{"formula": "ordered Sn₀.₅Ge₀.₅O₂", "sg": "P-42₁m", "xc": "PBE", "lowest optical phonon frequency at Γ (imaginary shown as negative) [cm⁻¹]": 122.6}